Calculated properties

r2SCAN+rVV10 run on Mn2SbBr [R3m] finished: average DOS within approximately ±0.2 eV of the Fermi level = 0.347 states/eV per atom, Fermi-surface average of v_F = 3.829 10⁵ m/s, largest on-site spin moment = 3.660 Bohr magnetons
DFT (PBEsol) run on TaMoW2 [Pmmm] finished: average DOS within approximately ±0.2 eV of the Fermi level = 0.405 states/eV per atom, Fermi-surface average of v_F = 7.627 10⁵ m/s, Voigt–Reuss–Hill shear modulus = 129.7 GPa, E_Hill = 339.3 GPa, Hill-averaged Poisson ratio = 0.308, longitudinal sound speed in the polycrystalline material = 5.291 km s⁻¹
DFT (PBE) run on ordered Zr0.25Ti0.75N [R-3m] finished: average DOS within approximately ±0.2 eV of the Fermi level = 0.409 states/eV per atom
r2SCAN meta-GGA run on hcp Ru, +0.5% equibiaxial strain in (0001) finished: average DOS within approximately ±0.2 eV of the Fermi level = 0.735 states/eV per atom, Fermi-surface average of v_F = 7.228 10⁵ m/s
DFT (PBEsol) run on Ce2NiSi3 [P-6m2], uniaxially strained by +3% along [11-20] (remark: doubtful) finished: average DOS within approximately ±0.2 eV of the Fermi level = 1.035 states/eV per atom
AM05 run on B2 IrAl [Pm-3m], at 2.5 GPa finished: average DOS within approximately ±0.2 eV of the Fermi level = 0.260 states/eV per atom, Fermi-surface average of v_F = 4.664 10⁵ m/s
DFT (PBE) run on Sc2Ni2SnS [R3m] (remark: doubtful) finished: average DOS within approximately ±0.2 eV of the Fermi level = 0.124 states/eV per atom
DFT (PBE) run on LiAlSn2O6 [P4/mmm] (remark: doubtful) finished: average DOS within approximately ±0.2 eV of the Fermi level = 0.074 states/eV per atom
DFT (PBE) run on TaWC2 [R-3m], uniaxially strained by +2.4% along [0001] finished: average DOS within approximately ±0.2 eV of the Fermi level = 0.383 states/eV per atom, Fermi-surface average of v_F = 7.529 10⁵ m/s, strain energy = 8.108 meV/atom, uniaxial tensile stress (negative in compression) = 9.845 GPa
LAK run on LiMgH2 [P4/mmm], on the lattice of LiZnH2 finished: average DOS within approximately ±0.2 eV of the Fermi level = 0.189 states/eV per atom, Fermi-surface average of v_F = 6.818 10⁵ m/s
SCAN run on InGe [Pm-3m] finished: average DOS within approximately ±0.2 eV of the Fermi level = 0.475 states/eV per atom, Fermi-surface average of v_F = 12.89 10⁵ m/s
RPBE run on AlB2-type ScB2, uniaxially strained by +2% along [11-20] finished: average DOS within approximately ±0.2 eV of the Fermi level = 0.307 states/eV per atom, Fermi-surface average of v_F = 5.897 10⁵ m/s, strain energy = 5.951 meV/atom, uniaxial tensile stress (negative in compression) = 9.142 GPa
DFT (PBEsol) run on ordered Ba0.5Ca0.5FeO3 [P4/mmm], nonmagnetic calculation finished: average DOS within approximately ±0.2 eV of the Fermi level = 1.431 states/eV per atom, ΔE relative to the FM-initialized calculation = 866.8 meV per Fe atom
PBE+U run on EuSiCO [P3m1] finished: average DOS within approximately ±0.2 eV of the Fermi level = 0.715 states/eV per atom, Fermi-surface average of v_F = 2.072 10⁵ m/s, spin polarization P close to the Fermi level = 62.36 %, largest on-site spin moment = 6.493 Bohr magnetons
DFT (PBEsol) run on Ru2PtNi [Pmmm] finished: average DOS within approximately ±0.2 eV of the Fermi level = 1.431 states/eV per atom, Fermi-surface average of v_F = 2.985 10⁵ m/s
rSCAN run on ordered Hg0.75Cd0.25S0.5Te0.5 [P4/mmm], at p = 1.5 GPa finished: average DOS within approximately ±0.2 eV of the Fermi level = 0.438 states/eV per atom